AlBN2 (Cm) by r2SCAN (remark: doubtful: it includes the strain energy of another functional's geometry) => E_f -0.4 eV/atom
HfN4Ti3 (P4/mmm), +1% (001) biaxial strain, out-of-plane dimension fixed by GFN1-xTB (tight binding) => energy difference ΔE with respect to the unstrained lattice 3.431 meV per atom, average in-plane stress (tensile positive) 5.128 GPa
BaLaGaO4 (I4mm), +3% uniaxial strain along [001], other dimensions held by PBE (remark: without LO-TO splitting) => highest-frequency Γ mode without LO–TO splitting 539 1/cm
Ga2InN4Sc (Pm), [100] axis strained uniaxially by +1.5% by MACE-MPA-0 (machine-learned potential) => average volume per atom 14 Å³ per atom
Ge2Pb2Se3Te3 (Cm), biaxially strained by +1.5% in the (001) plane by rVV10 => distance from tellurium to the furthest atom in its first coordination sphere 3.714 angstrom, lattice strain perpendicular to the (001) planes -2.250 %
TlNbCGe (R3m) by PBE => mass density 7.305 g cm⁻³, ⟨d_NN⟩ 2.448 angstrom, lattice parameter along the a axis 3.341 angstrom, c-axis length 26.94 angstrom, average first-shell bond length around the Tl site 3.039 angstrom
Bi3SbTe6, ultrathin sheet, +2% uniaxial strain along the shortest lattice vector by rev-vdW-DF2 (remark: doubtful) => electron affinity 4.7 eV
ScAuZn (P63/mmc) by PBE => E_f -0.6 eV/atom
C2SiTi (P63mc), biaxially strained by +2% in the (0001) plane by PBE => average volume per atom 12 Å³ per atom
InS (indium(II) sulfide) (C2/m), biaxially strained by +0.5% in the (001) plane by revPBE+D3(BJ) => energy difference ΔE with respect to the unstrained lattice 0.360 meV per atom, average in-plane stress (tensile positive) 0.516 GPa
PdPtSi2 (Pmn21), biaxially strained by -1.6% in the (001) plane by LDA => average DOS within approximately ±0.2 eV of the Fermi level 0.238 states/eV per atom, energy difference ΔE with respect to the unstrained lattice 6.509 meV per atom, average in-plane stress (tensile positive) -4.551 GPa
GaIn3S4 (Cmmm) by PET-MAD-S 1.6 (machine-learned potential) (remark: without LO-TO splitting) => highest-frequency Γ mode without LO–TO splitting 232 1/cm
YFe2 (P63/mmc), spins ferromagnetic by PBEsol => average volume per atom 15 Å³ per atom
Al2Ga3InN6 (Cm) by mBJ => calculated smallest valence-to-conduction band gap at the same k-point 2.717 eV
CdHgSTe (R3m) by PET-OMat-S (machine-learned potential) => bulk modulus B 38 GPa
Si4Ti3W (Pmm2) by PBE => average volume per atom 15 Å³ per atom